Computed values

amorphous InGaZnO4 (a-InGaZnO4), O atom (bonded to 2 Ga and 1 Zn; 2.68 Å from the defect) at interstitial H (charge -1; as H on metal; nearest metals Ga at 1.9 Å, In at 1.9 Å, Ga at 3.2 Å, Ga at 3.2 Å and Ga at 3.4 Å) by r²SCAN (remark: not checked against measurements; a learned potential made the glass; usually not the lowest form at this charge; includes a lasting rearrangement of the glass; without the cell's charged background, about 0.2 eV higher per unit of positive charge; with the core hole its sign may differ) → initial-state O 1s binding-energy shift (relative to its element's mean in the defect-free film) -0.62 eV, initial-state O 1s binding-energy shift (relative to the same atom without the defect) -0.03 eV
amorphous In-Ga oxide (In:Ga = 3:1), O atom (bonded to 2 In and 1 Ga; 2.95 Å from the defect) at an O vacancy (charge 0; the missing O was bonded to 2 In and 1 Ga; nearest metals Ga at 1.6 Å, In at 2.0 Å, In at 2.6 Å, In at 2.9 Å and In at 3.7 Å) by r²SCAN (remark: not checked against measurements; a learned potential made the glass; with the core hole its sign may differ) → initial-state O 1s binding-energy shift (relative to its element's mean in the defect-free film) -0.12 eV, initial-state O 1s binding-energy shift (relative to the same atom without the defect) -0.02 eV
amorphous In-Ga oxide (In:Ga = 1:1), O atom (bonded to 2 In and 1 Ga; 2.73 Å from the defect) at an O vacancy (charge 0; the missing O was bonded to 2 In and 1 Ga; nearest metals In at 1.6 Å, In at 1.8 Å, Ga at 2.2 Å, Ga at 3.6 Å and Ga at 3.7 Å) by r²SCAN (remark: not checked against measurements; a learned potential made the glass; with the core hole its sign may differ) → initial-state O 1s binding-energy shift (relative to its element's mean in the defect-free film) 0.31 eV, initial-state O 1s binding-energy shift (relative to the same atom without the defect) 0.41 eV